Calculations on a (100) slab of BaSSe2 (space group P-421m, tetragonal) (14.1 Å thick layer) with PBEsol+D3(BJ) (remark: doubtful: it includes the strain energy of another functional's geometry) yield a surface formation energy of 0.63 J/m2.